Computed values

With DFT-r2SCAN, we obtain for B-doped rocksalt Ga₀.₇₅Sc₀.₂₅N with 4.17% of the cation sites substituted (relaxed lattice parameters and positions (zero stress), one Ga₃₄Sc₁₂B₂N₄₈ SQS, no configurational averaging) (remark: the same calculation in r2SCAN+rVV10 missed its lab check) a total energy relative to the wurtzite structure of 496.3 meV per formula unit. Calculations on zinc blende Al0.83Sc0.17N with O on 12.5% of the anion sites and compensating vacancies on 4.17% of the cation sites (stress-free, one quasi-random Al38Sc8N42O6 cell) with HSE06 on r²SCAN+rVV10 geometries (remark: not checked against measurements) yield a total energy relative to the wurtzite structure of 75.0 meV per formula unit. Calculations on La-doped rocksalt Al₀.₇₅Sc₀.₂₅N with 4.17% of the cation sites substituted (relaxed lattice parameters and positions (zero stress), one Al₃₄Sc₁₂La₂N₄₈ SQS, no configurational averaging) with r²SCAN+rVV10 (remark: this method missed its lab check) yield a total energy relative to the wurtzite structure of 281.4 meV per formula unit. With HSE06 on r²SCAN+rVV10 geometries, we obtain for zinc blende GaN with Lu on 50% of the cation sites (stress-free, one quasi-random Ga24Lu24N48 cell) (remark: not checked against measurements) a total energy relative to the wurtzite structure of 114.8 meV per formula unit. Calculations on zinc blende AlN with Zn on 33.3% of the cation sites and Ta on 16.7% of the cation sites (stress-free, one quasi-random Al24Zn16Ta8N48 cell) with DFT-PBEsol (remark: not checked against measurements) yield a total energy relative to the wurtzite structure of 43.1 meV per formula unit. Calculations on rock-salt AlN co-doped with 4.17 at.% Ca and 2.08 at.% Ta (cation basis) (relaxed lattice parameters and positions (zero stress), one Al₄₅Ca₂TaN₄₈ SQS, no configurational averaging) with DFT-PBEsol (remark: the same calculation in r2SCAN+rVV10 missed its lab check) yield a total energy relative to the wurtzite structure of 201.5 meV per formula unit. Calculations on cubic zinc-blende Al₀.₇₅Sc₀.₂₅N with 4.17% of the cations substituted by Gd (relaxed lattice parameters and positions (zero stress), one Al₃₄Sc₁₂Gd₂N₄₈ SQS, no configurational averaging) with DFT (LDA) (remark: not checked against measurements) yield a total energy relative to the wurtzite structure of 109.3 meV per formula unit. With DFT-r2SCAN, we obtain for cubic zinc-blende GaN with 16.7% of the cations substituted by Sc (relaxed lattice parameters and positions (zero stress), one Ga₄₀Sc₈N₄₈ SQS, no configurational averaging) (remark: not checked against measurements) a total energy relative to the wurtzite structure of 34.4 meV per formula unit. With DFT-r2SCAN, we obtain for La-doped rocksalt Al₀.₇₅Sc₀.₂₅N with 2.08% of the cation sites substituted (relaxed lattice parameters and positions (zero stress), one Al₃₅Sc₁₂LaN₄₈ SQS, no configurational averaging) (remark: the same calculation in r2SCAN+rVV10 missed its lab check) a total energy relative to the wurtzite structure of 261.9 meV per formula unit. With HSE06 on r²SCAN+rVV10 geometries, we obtain for layered hexagonal Al₀.₈₃Sc₀.₁₇N doped with 16.7 cat% Ga, held flat (relaxed lattice parameters and positions (zero stress), one Al₃₂Sc₈Ga₈N₄₈ SQS, no configurational averaging) (remark: not checked against measurements) a total energy relative to the wurtzite structure of 203.2 meV per formula unit. Calculations on zinc-blende-type AlN alloyed with Mg and Sn at cation fractions of 12.5% and 12.5%, respectively (relaxed lattice parameters and positions (zero stress), one Al₃₆Mg₆Sn₆N₄₈ SQS, no configurational averaging) with DFT (LDA) (remark: not checked against measurements) yield a total energy relative to the wurtzite structure of 15.1 meV per formula unit. With DFT-r2SCAN, we obtain for rock-salt GaN co-doped with 12.5 at.% Zn and 12.5 at.% Ti (cation basis) (relaxed lattice parameters and positions (zero stress), one Ga₃₆Zn₆Ti₆N₄₈ SQS, no configurational averaging) (remark: the same calculation in r2SCAN+rVV10 missed its lab check) a total energy relative to the wurtzite structure of 689.4 meV per formula unit. With DFT-r2SCAN, we obtain for Al₀.₇₅Sc₀.₂₅N:Hf with compensating cation vacancies, layered hexagonal with the layers fixed flat, cation-site fractions 6.25% Hf and 2.08% vacant (relaxed lattice parameters and positions (zero stress), one Al₃₂Sc₁₂Hf₃N₄₈ SQS, no configurational averaging) (remark: not checked against measurements) a total energy relative to the wurtzite structure of 90.1 meV per formula unit. With HSE06 on r²SCAN+rVV10 geometries, we obtain for rocksalt-phase Al₀.₆₇Sc₀.₃₃N, O on 6.25% of anion sites, compensating cation vacancies on 2.08% of cation sites (relaxed lattice parameters and positions (zero stress), one Al₃₁Sc₁₆N₄₅O₃ SQS, no configurational averaging) (remark: the same calculation in r2SCAN+rVV10 missed its lab check) a total energy relative to the wurtzite structure of 104.2 meV per formula unit. With HSE06 on r²SCAN+rVV10 geometries, we obtain for Mg-doped rocksalt ZnO with 50% of the cation sites substituted (relaxed lattice parameters and positions (zero stress), one Zn₂₄Mg₂₄O₄₈ SQS, no configurational averaging) (remark: the same calculation in r2SCAN+rVV10 missed its lab check) a total energy relative to the wurtzite structure of 40.7 meV per formula unit. Calculations on layered hexagonal (held flat) AlN with Sc on 12.5% of the cation sites (stress-free, one quasi-random Al42Sc6N48 cell) with HSE06 on r²SCAN+rVV10 geometries (remark: not checked against measurements) yield a total energy relative to the wurtzite structure of 153.3 meV per formula unit. With DFT-r2SCAN, we obtain for rock salt Al0.75Sc0.25N with Lu on 12.5% of the cation sites (stress-free, one quasi-random Al30Sc12Lu6N48 cell) (remark: the same calculation in r2SCAN+rVV10 missed its lab check) a total energy relative to the wurtzite structure of 189.8 meV per formula unit. Calculations on rock salt Al0.83Sc0.17N with Ga on 8.33% of the cation sites (stress-free, one quasi-random Al36Sc8Ga4N48 cell) with DFT-r2SCAN (remark: the same calculation in r2SCAN+rVV10 missed its lab check) yield a total energy relative to the wurtzite structure of 300.7 meV per formula unit. With DFT (LDA), we obtain for layered hexagonal (held flat) Al0.75Sc0.25N with Hf on 8.33% of the cation sites and C on 8.33% of the anion sites (stress-free, one quasi-random Al32Sc12Hf4C4N44 cell) (remark: not checked against measurements) a total energy relative to the wurtzite structure of 57.2 meV per formula unit. Calculations on Sc-doped rocksalt AlN with 25% of the cation sites substituted (relaxed lattice parameters and positions (zero stress), one Al₃₆Sc₁₂N₄₈ SQS, no configurational averaging) with DFT-PBEsol (remark: the same calculation in r2SCAN+rVV10 missed its lab check) yield a total energy relative to the wurtzite structure of 84.3 meV per formula unit. With r²SCAN+rVV10, we obtain for Sc-doped rocksalt GaN with 33.3% of the cation sites substituted (relaxed lattice parameters and positions (zero stress), one Ga₃₂Sc₁₆N₄₈ SQS, no configurational averaging) (remark: this method missed its lab check) a total energy relative to the wurtzite structure of 324.7 meV per formula unit. Calculations on rock salt ZnO (stress-free) with HSE06 on r²SCAN+rVV10 geometries (remark: the same calculation in r2SCAN+rVV10 missed its lab check) yield a total energy relative to the wurtzite structure of 263.4 meV per formula unit. With DFT-PBEsol, we obtain for zinc-blende-type GaN alloyed with Ca and Ta at cation fractions of 16.7% and 8.33%, respectively (relaxed lattice parameters and positions (zero stress), one Ga₃₆Ca₈Ta₄N₄₈ SQS, no configurational averaging) (remark: not checked against measurements) a total energy relative to the wurtzite structure of 83.3 meV per formula unit. With DFT (LDA), we obtain for Lu-doped rocksalt Ga₀.₇₅Sc₀.₂₅N with 16.7% of the cation sites substituted (relaxed lattice parameters and positions (zero stress), one Ga₂₈Sc₁₂Lu₈N₄₈ SQS, no configurational averaging) (remark: the same calculation in r2SCAN+rVV10 missed its lab check) a total energy relative to the wurtzite structure of 233.1 meV per formula unit. With DFT-PBEsol, we obtain for zinc-blende-type AlN alloyed with Zn and Ta at cation fractions of 4.17% and 2.08%, respectively (relaxed lattice parameters and positions (zero stress), one Al₄₅Zn₂TaN₄₈ SQS, no configurational averaging) (remark: not checked against measurements) a total energy relative to the wurtzite structure of 52.5 meV per formula unit. With DFT (LDA), we obtain for cubic zinc-blende AlN with 16.7% of the cations substituted by La (relaxed lattice parameters and positions (zero stress), one Al₄₀La₈N₄₈ SQS, no configurational averaging) (remark: not checked against measurements) a total energy relative to the wurtzite structure of 0.3 meV per formula unit. Calculations on layered hexagonal (held flat) AlN with Ca on 12.5% of the cation sites and Ti on 12.5% of the cation sites (stress-free, one quasi-random Al36Ca6Ti6N48 cell) with r²SCAN+rVV10 (remark: not checked against measurements) yield a total energy relative to the wurtzite structure of 164.7 meV per formula unit. With HSE06 on r²SCAN+rVV10 geometries, we obtain for Si-substituted AlN in the rocksalt structure (cation-site occupancy: 6.25% Si, 2.08% compensating vacancies) (relaxed lattice parameters and positions (zero stress), one Al₄₄Si₃N₄₈ SQS, no configurational averaging) (remark: the same calculation in r2SCAN+rVV10 missed its lab check) a total energy relative to the wurtzite structure of 290.6 meV per formula unit. Calculations on rock salt Zn0.67Mg0.33O with Be on 8.33% of the cation sites (stress-free, one quasi-random Zn28Mg16Be4O48 cell) with r²SCAN+rVV10 (remark: this method missed its lab check) yield a total energy relative to the wurtzite structure of 73.1 meV per formula unit. With HSE06 on r²SCAN+rVV10 geometries, we obtain for rock salt GaN with Lu on 16.7% of the cation sites (stress-free, one quasi-random Ga40Lu8N48 cell) (remark: the same calculation in r2SCAN+rVV10 missed its lab check) a total energy relative to the wurtzite structure of 701.6 meV per formula unit. Calculations on Gd-doped rocksalt Ga₀.₇₅Sc₀.₂₅N with 4.17% of the cation sites substituted (relaxed lattice parameters and positions (zero stress), one Ga₃₄Sc₁₂Gd₂N₄₈ SQS, no configurational averaging) with DFT-r2SCAN (remark: the same calculation in r2SCAN+rVV10 missed its lab check) yield a total energy relative to the wurtzite structure of 514.8 meV per formula unit. Calculations on layered hexagonal (held flat) AlN with Er on 25% of the cation sites (stress-free, one quasi-random Al36Er12N48 cell) with DFT-PBEsol (remark: not checked against measurements) yield a total energy relative to the wurtzite structure of 182.8 meV per formula unit.